With r2SCAN+D3(BJ), we obtain for In3N7Sc4 [C2/m] (remark: doubtful) a directional harmonic mean hole mass ⟨1/m_h*⟩⁻¹ of 0.691 mₑ.

With DFT (PBE), we obtain for marshite (CuI) a directional harmonic mean hole mass ⟨1/m_h*⟩⁻¹ of 0.427 mₑ, a Hill-averaged shear modulus G_H of 14.40 GPa, a Young's modulus (Voigt–Reuss–Hill average) of 38.42 GPa, a stiffness matrix element C11 of 49.64 GPa and a stiffness matrix element C12 of 32.86 GPa. In the lab, it shows a hole mass of 1.4 m_e (γ), a C11 of 45.1 GPa (sphalerite) and a C12 of 30.7 GPa (sphalerite).

Calculations on α-Bi2O5Se [Aem2] (-3% isotropic strain within the (100) plane) with r2SCAN+D3(BJ) yield a directional harmonic mean hole mass ⟨1/m_h*⟩⁻¹ of 1.890 mₑ, an E(ε) − E(0) of 10.90 meV atom⁻¹ and a mean biaxial stress (tension positive) of -3.496 GPa.

Calculations on Cd2Zn2S3Se [R3m] with DFT (PBEsol) yield a directional harmonic mean hole mass ⟨1/m_h*⟩⁻¹ of 0.303 mₑ.

Calculations on GeO8Sn3 [C2/m] (+3% isotropic strain within the (001) plane) with DFT (PBEsol) yield a directional harmonic mean hole mass ⟨1/m_h*⟩⁻¹ of 2.706 mₑ, an E(ε) − E(0) of 16.61 meV atom⁻¹ and a mean biaxial stress (tension positive) of 7.848 GPa.

Calculations on GaInS2 [P-6m2] (-1.5% [1-100] uniaxial strain) with PBE+D3(BJ) yield a directional harmonic mean hole mass ⟨1/m_h*⟩⁻¹ of 0.366 mₑ, an E(ε) − E(0) of 1.477 meV atom⁻¹ and a uniaxial tensile stress (negative in compression) of -1.210 GPa.

With r2SCAN meta-GGA, we obtain for LuO6RbTi2 [Amm2] a directional harmonic mean hole mass ⟨1/m_h*⟩⁻¹ of 1.508 mₑ.

With DFT (PBE), we obtain for HfO8Si2Sn [P2] ((010) plane strained biaxially by +2%, remaining dimensions unchanged) (remark: doubtful) a directional harmonic mean hole mass ⟨1/m_h*⟩⁻¹ of 2.873 mₑ and an E(ε) − E(0) of 9.803 meV atom⁻¹.

Calculations on AsSb3Se3 [R3m] (+2.4% [1-100] uniaxial strain, lateral dimensions fixed) with DFT-LDA (remark: doubtful) yield a directional harmonic mean hole mass ⟨1/m_h*⟩⁻¹ of 0.733 mₑ.

With DFT (PBE), we obtain for Al3GaO8Zn2 [Cm] (-1.5% isotropic strain within the (001) plane) (remark: doubtful) a directional harmonic mean hole mass ⟨1/m_h*⟩⁻¹ of 1.486 mₑ.

Calculations on Br4Cl4HfZr [P2] with PBE+D3(BJ) (remark: doubtful) yield a directional harmonic mean hole mass ⟨1/m_h*⟩⁻¹ of 1.612 mₑ.

Calculations on H-BLaO3 with PBE+D3 yield a directional harmonic mean hole mass ⟨1/m_h*⟩⁻¹ of 1.429 mₑ.

Calculations on BaO6PbTi2 [Pmm2] (+1% [001] uniaxial strain) with r2SCAN meta-GGA (remark: doubtful) yield a directional harmonic mean hole mass ⟨1/m_h*⟩⁻¹ of 0.907 mₑ.

Calculations on AlGaIn2O6 [R3] (+2% isotropic strain within the (0001) plane) with r2SCAN+D4 yield a directional harmonic mean hole mass ⟨1/m_h*⟩⁻¹ of 2.540 mₑ.

With DFT (PBEsol), we obtain for Cu3NbS4 [P-43m] (using the Cu3VS4 cell parameters) a directional harmonic mean hole mass ⟨1/m_h*⟩⁻¹ of 0.703 mₑ.

With optB88-vdW, we obtain for Ba2ZrTiO6 [P4/mmm] (-1.5% uniaxial strain along [110]) (remark: doubtful) a directional harmonic mean hole mass ⟨1/m_h*⟩⁻¹ of 1.207 mₑ.

With mBJ, we obtain for Cl2OSr2 [Cmmm] (remark: doubtful) a directional harmonic mean hole mass ⟨1/m_h*⟩⁻¹ of 3.617 mₑ.

Calculations on MoO12W3 [Pmm2] (+0.75% isotropic strain within the (001) plane) with DFT (PBE) (remark: doubtful) yield a directional harmonic mean hole mass ⟨1/m_h*⟩⁻¹ of 1.728 mₑ.

Calculations on AlGaO3 [R3c] (at 10 gigapascals) with DFT (PBEsol) yield a directional harmonic mean hole mass ⟨1/m_h*⟩⁻¹ of 1.476 mₑ.

With DFT (PBE), we obtain for CsCl-type BrTl [Pm-3m] a directional harmonic mean hole mass ⟨1/m_h*⟩⁻¹ of 0.418 mₑ. Experiment gives it a hole mass of 0.7 m_e (cubic, polaron).

With DFT (PBE), we obtain for Ba2PSbO6 [Fm-3m] a directional harmonic mean hole mass ⟨1/m_h*⟩⁻¹ of 1.060 mₑ, a Hill-averaged shear modulus G_H of 66.78 GPa, a Young's modulus (Voigt–Reuss–Hill average) of 172.3 GPa, a Poisson's ratio (Voigt–Reuss–Hill average) of 0.290 and an aggregate compressional wave velocity V_P of 5.931 km/s.

Calculations on BN [Fmm2] (+2.4% [100] uniaxial strain, lateral dimensions fixed) with rev-vdW-DF2 yield a directional harmonic mean hole mass ⟨1/m_h*⟩⁻¹ of 0.945 mₑ, an E(ε) − E(0) of 13.32 meV atom⁻¹ and a uniaxial tensile stress (negative in compression) of 19.75 GPa.

Calculations on HgO4S [F-43m] with PBE+D3(BJ) (remark: doubtful) yield a directional harmonic mean hole mass ⟨1/m_h*⟩⁻¹ of 7.025 mₑ.

Calculations on LiNa3S4 [P-3m1] (-1.2% isotropic strain within the (0001) plane) with DFT-LDA yield a directional harmonic mean hole mass ⟨1/m_h*⟩⁻¹ of 1.243 mₑ.

With PW91, we obtain for Ag2BaO2 [I41/amd] (+1% isotropic strain within the (110) plane) (remark: doubtful: the differences between the cells may be largely numerical noise or rounding) a directional harmonic mean hole mass ⟨1/m_h*⟩⁻¹ of 0.686 mₑ.

Calculations on a sheet of Sb2Te3 with PBE+D3(BJ) (remark: doubtful) yield a directional harmonic mean hole mass ⟨1/m_h*⟩⁻¹ of 0.452 mₑ.

Calculations on HgS2Se2SiZn [P-4] (+1.5% isotropic strain within the (110) plane) with PBE+D3(BJ) yield a directional harmonic mean hole mass ⟨1/m_h*⟩⁻¹ of 0.596 mₑ.

With r2SCAN+rVV10, we obtain for Br4CaSr [P4/nmm] a directional harmonic mean hole mass ⟨1/m_h*⟩⁻¹ of 1.399 mₑ.

With revPBE, we obtain for Br3Cs2I3Pb2 [Pmm2] a directional harmonic mean hole mass ⟨1/m_h*⟩⁻¹ of 0.145 mₑ.

With DFT (PBE), we obtain for bixbyite La2O3 (remark: doubtful) a directional harmonic mean hole mass ⟨1/m_h*⟩⁻¹ of 1.832 mₑ.

Calculations on orthorhombic La2O5Ti (-1% [100] uniaxial strain) with DFT (PBE) yield a directional harmonic mean hole mass ⟨1/m_h*⟩⁻¹ of 2.487 mₑ, an E(ε) − E(0) of 0.611 meV atom⁻¹ and a uniaxial tensile stress (negative in compression) of -1.091 GPa.

Calculations on Al2AsSb [P3m1] (+2% [1-100] uniaxial strain) with PBE+D3 yield a directional harmonic mean hole mass ⟨1/m_h*⟩⁻¹ of 0.229 mₑ, an E(ε) − E(0) of 2.929 meV atom⁻¹ and a uniaxial tensile stress (negative in compression) of 1.762 GPa.